{"compound": "rhombohedral LiMgH3", "space_group": "R3c", "method": "r2SCAN", "optical dielectric constant": 3.61, "wavenumber of the lowest optical phonon at the Γ point [cm⁻¹]": 203, "frequency of the highest optical mode at the Γ point (LO–TO splitting included) [cm⁻¹]": 1430, "mean polar phonon frequency [cm⁻¹]": 607}
{"compound": "monoclinic CsTa(PO4)2", "space_group": "C2/m", "method": "r2SCAN", "optical dielectric constant": 2.79, "wavenumber of the softest optical phonon [cm⁻¹]": 34, "frequency of the highest optical mode at the Γ point (LO–TO splitting included) [cm⁻¹]": 1291, "refractive index for light polarised along the slowest principal axis": 1.70, "largest principal value of Z*(Ta) [e]": 7.45}
{"compound": "monoclinic Pb2GeS4", "space_group": "P2_1", "method": "r2SCAN", "optical dielectric constant": 7.78}
{"compound": "tetragonal NaSrP", "space_group": "P4/nmm", "method": "r2SCAN", "optical dielectric constant": 6.75, "wavenumber of the lowest optical phonon at the Γ point [cm⁻¹]": 94, "frequency of the highest optical mode at the Γ point (LO–TO splitting included) [cm⁻¹]": 282, "mean polar phonon frequency [cm⁻¹]": 155}